Simulation summary

| formula | space group | system | method | remark | result |
|---|---|---|---|---|---|
| MnV2 | I4/mmm | under biaxial strain of -0.5% in the (110) plane | r2SCAN meta-GGA | - | lattice parameter a 2.873 Å; length of lattice vector c 8.765 Å; ρ 7.197 g cm⁻³; mean nearest-neighbour (NN) spacing 2.462 Å; shortest bond length from Mn to its first coordination sphere 2.462 Å; maximum first-shell Mn–neighbour separation r_max 2.478 Å |
| GaAl5PAs5 | P3m1 | - | SevenNet-l3i5 (machine-learned potential) | - | lowest ω_opt(Γ) (< 0 if imaginary) 39.82 cm^-1 |
| ZrMg2GeN4 | Pmn2_1 | - | HSE06 hybrid DFT | - | computed Eg 4.16 eV |
| Mg2RhIn3 | R-3m | - | HSE06 hybrid DFT | - | volume 21.1 Å³ per atom |
| Pt3Rh | P4/mmm | - | DFT (PBEsol) | doubtful | mean density of states in a window of roughly ±0.2 eV centred on EF 1.831 states/eV per atom |
| NbTi2C2Si | P6_3mc | - | DFT (PBEsol) | - | elastic stiffness coefficient c33 372.0 GPa; elastic stiffness coefficient c44 172.0 GPa; Poisson's ratio from the Hill-averaged bulk and shear moduli 0.247; polycrystalline longitudinal sound velocity 8.371 km s⁻¹; polycrystalline shear wave velocity 4.853 km s⁻¹; ΘD (elastic) 700.1 K |
| WC-type niobium mononitride | - | at p = 7.5 GPa | DFT (PBEsol) | without LO-TO splitting | ω_max(Γ) 574 cm^-1 |
| H6O2ICl | R3m | under biaxial strain of -2% in the (0001) plane | HSE06+D3 | - | computed direct gap Eg,dir 5.596 eV; E(ε) − E(0) 1.134 meV/atom; half-trace of the in-plane stress tensor (compression negative) -0.562 GPa |